Simulation summary

r2SCAN predicts that Lu3Si4 [Immm] (elements: metals) (remark: another defect is cheaper) has an energy of the cheapest swap of two unlike atoms of 4.56 eV.
HSE06 gives orthorhombic CaTiO3 [Pnma] a calculated least direct gap of 3.95 eV, a density of 4.08 g/cm³ and an energy above competing phases of -16 meV/atom. Measurements on it find a smallest direct gap of 3.5 eV (orthorhombic perovskite, Gamma-Gamma, approximate) and a density of 4 g/cm³.
r2SCAN predicts that RuIr4 [I4/m, #87] has a bulk modulus of 372 GPa.
r2SCAN gives the (010) surface of Y6RhAg5 [Cmmm] a surface energy of 1.1 J/m2.